{"compound": "CoCuSi2 (cobalt copper silicide)", "space_group": "Pmc2_1, orthorhombic", "system": "platinum incorporated on the cobalt sublattice (Pt(Co)), 12.5% Pt substitution", "method": "DFT-PBEsol", "length of lattice vector a [angstrom]": 3.397, "b lattice parameter [angstrom]": 5.643, "c-axis lattice parameter [angstrom]": 5.176, "doped-site bond distance d_avg, averaged over the 6 nearest neighbours [angstrom]": 2.438, "volumetric strain based on volume per atom [%]": 2.014}
{"compound": "ordered Sn0.5Si0.5O2", "space_group": "Cmmm, orthorhombic", "method": "DFT-PBEsol", "average ε_∞": 4.077, "mean long-wavelength refractive index": 2.019}
{"compound": "ordered Ge2.5Si0.5N4", "space_group": "Pm, monoclinic", "system": "neutral germanium vacancy (V(Ge)) (site 3 of 5), 28 atoms per supercell, pure elements as reference", "method": "DFT-r2SCAN", "formation energy [eV]": 9.19}
{"compound": "InGaAlN3", "space_group": "P21", "system": "(100) surface, 9.8 Å film", "method": "DFT-PBEsol", "surface energy γ [J/m2]": 1.72}
{"compound": "SnCuS2 (tin copper sulfide)", "space_group": "P4mm, tetragonal", "system": "nanosheet, 1-layer", "method": "rev-vdW-DF2", "ΔH_f [eV atom⁻¹]": -0.13}
{"compound": "CdI2-type FeBr2", "space_group": "P-3m1", "system": "sheet, 3 layers", "method": "DFT (LDA)", "mean density of states in a window of roughly ±0.2 eV centred on E_F [states/eV per atom]": 0.873, "near-E_F spin polarization [%]": -99.98, "largest on-site spin moment [Bohr magnetons]": 3.411}
{"compound": "Zr3GeO8", "space_group": "I-42m, tetragonal", "method": "revPBE", "calculated electronic band gap [eV]": 3.85}
{"compound": "(11-20) ordered Mg0.5Zn0.5Te surface", "space_group": "R3m, rhombohedral", "system": "8.8-Å-thick slab", "method": "HSEsol", "electron affinity χ [eV]": 3.20}